Calculated properties

| compound | symmetry | method | result |
|---|---|---|---|
| Ag2 Pd1 | I4/mmm, no. 139 | DFT-r2SCAN | per-atom electron population of the occupied Pd(4d) states 9.5; occupied Pd 4d band center relative to the Fermi level -2.07 eV; per-atom electron population of the occupied Ag(4d) states 9.9; occupied Ag 4d band center relative to the Fermi level -4.53 eV |
| molybdenum(IV) telluride | P$\bar{6}$m2, no. 187 | r2SCAN+rVV10 | electron effective mass 0.71 m_e |
| B2 Pu1 Re1 | Pnma, no. 62 | DFT-r2SCAN | mean Bader atomic volume of plutonium 17.2 Å³; mean Bader atomic volume of rhenium 16.3 Å³; mean Bader atomic volume of boron 8.7 Å³ |
| Ca1 Ir1 Sn1 Zn1 | Cmc2$_{1}$, no. 36 | DFT-r2SCAN | size of the Zn NMR quadrupolar coupling C$_{Q}$ 14.1 MHz; highest Zn NQR frequency 4.22 MHz; zz component of the Sn electric-field-gradient tensor in its principal axis system 10.8 ×10²¹ V/m²; quadrupole asymmetry parameter for tin 0.05 |
| Ba1 Cu2 F8 | C2, no. 5 | r2SCAN shifted to the HSE06 gap | refractive index n (λ → ∞) 1.65; optical dielectric constant 2.74; refractive index at 589 nm 1.71; optical anisotropy Δn in the long-wavelength limit 0.172; birefringence at a wavelength of 589 nm 0.235; Abbe number 13 |
| C$_{26}$H$_{32}$N$_{6}$NiO$_{8}$ | P$\bar{1}$, no. 2 | r2SCAN+rVV10 | ⟨q$_{Bader}$⟩(N) -0.51 e; ⟨q$_{Bader}$⟩(H) 0.22 e; ⟨q$_{Bader}$⟩(Ni) 1.31 e; ⟨q$_{Bader}$⟩(C) 0.03 e; ⟨q$_{Bader}$⟩(O) -0.74 e |
| C26H20B2Br2N4O4 | P-1 | r2SCAN+rVV10 | atomic volume 10.3 Å^3/atom |
| Al1 La1 Mg1 Ni1 | Amm2, no. 38 | DFT-r2SCAN | ⟨q$_{Bader}$⟩(La) 1.10 e; ⟨q$_{Bader}$⟩(Mg) 1.34 e; ⟨q$_{Bader}$⟩(Ni) -2.37 e; ⟨q$_{Bader}$⟩(Al) -0.07 e |
| Os1 Sb1 Te1 | P2$_{1}$/c, no. 14 | DFT-r2SCAN | single-crystal elastic constant C11 243 GPa; single-crystal elastic constant C12 71.0 GPa; single-crystal elastic constant C13 67.1 GPa; single-crystal elastic constant C22 302 GPa; single-crystal elastic constant C23 59.5 GPa; single-crystal elastic constant C33 254 GPa |
| Ag2 La1 Y2 | Cmcm, no. 63 | DFT-r2SCAN | free-carrier plasma frequency 3.19 eV; RMS Fermi velocity 3.57 ×10⁵ m/s; product of resistivity and mean free path 18.6 ×10⁻¹⁶ Ω m²; smallest intraband plasma frequency 2.06 eV; maximum plasma energy ħω_p 3.68 eV; product of resistivity and electron mean free path along the most favourable axis 13.2 ×10⁻¹⁶ Ω m² |
| Ba1 La3 S4 | P6$_{3}$/mmc, no. 194 | r2SCAN+rVV10 | interband contribution to ε$_{2}$ at 0.5 eV 39; interband contribution to ε$_{2}$ at 0.75 eV 19; interband contribution to ε$_{2}$ at 1 eV 10; interband contribution to ε$_{2}$ at 1.25 eV 3.4; interband contribution to ε$_{2}$ at 1.5 eV 1.6; interband contribution to ε$_{2}$ at 2 eV 1.3 |
| silicon ditelluride | Ibam, no. 72 | r2SCAN+rVV10 | single-crystal elastic constant C11 17.6 GPa; single-crystal elastic constant C12 9.9 GPa; single-crystal elastic constant C13 -1.2 GPa; single-crystal elastic constant C22 16.4 GPa; single-crystal elastic constant C23 5.5 GPa; single-crystal elastic constant C33 71.6 GPa |